Calculated properties

Formula	System	Theory	Remark	Result
single Si adatom on bare C54-TiSi2(001)	-	RPBE	not checked against measurements; the thin slab distorts; the surface is metastable, as it has a lower form	adsorption energy from the free atom (negative if bound) -4.620 eV
Y-doped, O-deficient tetragonal Hf0.5Zr0.5O2 (P42/nmc) with Y on 12.5% of cation sites and compensating vacancies on 3.12% of O sites	zero pressure, one Hf14Zr14Y4O62 SQS	r2SCAN+rVV10	-	shortest edge of the pseudocubic cell 5.107 Å; middle edge of the pseudocubic cell 5.111 Å; longest edge of the pseudocubic cell 5.149 Å
gas-phase ion-pair formation e⁻ + Mo(PMe3)2 → Mo(PMe3)⁻ + PMe3⁺ + e⁻	-	PBE0-D3(BJ)//ωB97X-D3(BJ)	not checked against measurements	thermochemical threshold energy at 0 K 8.42 eV
gaseous SeO2⁺	doublet, cation of: selenium dioxide	ωB97X-D3(BJ)	-	Hirshfeld charge on the Se atom 0.99 e; least positive Hirshfeld charge on one O atom -0.08 e; most positive Hirshfeld charge on one O atom 0.08 e; Hirshfeld spin population on the Se atom 0.05; lowest Hirshfeld spin population on one O atom 0.00; highest Hirshfeld spin population on one O atom 0.94
Si-C bond breaking in the Si(OH)3-CH2SiH3 model cluster for SiC or SiCO (etch species: OH⁻, solvent: water)	microsolvated by 2 extra waters, 1 mol/L etchant, associative route	PBE0-D3(BJ)/SMD//B3LYP-D4	this method missed its lab check; the change with temperature is unreliable	log10 of the Eyring rate per bond in s⁻¹ (80 °C, 1 mol/L of etchant) -2.2
SiH3Cl/Si(100) adsorption system, bare p(2×2) substrate with buckled dimers	molecular adsorbate, areal density 0.85 nm⁻²	r2SCAN+rVV10	at best metastable, as a reacted form is lower in r2SCAN+rVV10	net Bader charge on the adsorbate 0.01 e; vacuum level shift on adsorption -0.53 eV
third transition state in the aqueous cleavage of the Si-H bond of SiF3-H by HF2⁻	3 further explicit waters, etchant at 1 mol/L, associative path; at this point: Si-H breaks and H transfer	B3LYP-D4/C-PCM	-	Si-H distance (bond to the leaving group) 1.687 Å; magnitude of the imaginary frequency 573 cm-1
As dangling bond (back-bonds to one As, one Ga and one In) near Al2O3 on In0.5Ga0.5As(001) with an As-terminated surface	1.4 Å into the In0.5Ga0.5As from interface 2, the lower As-terminated (001) face of In0.5Ga0.5As against Al2O3, total charge 0, reaction: among the atoms of As• + HF, a step that breaks As-H and forms As-H	r2SCAN + harmonic transition-state theory	one path at one site in one model; a more direct path may be much lower; more than one step, with one saddle converged; the products have a lower arrangement; only H's modes are counted; no tunnelling; not checked against measurements	kinetic isotope effect on the reverse rate, hydrogen over deuterium (at 125 °C) 2.7; kinetic isotope effect on the reverse rate, hydrogen over deuterium (at 400 °C) 1.9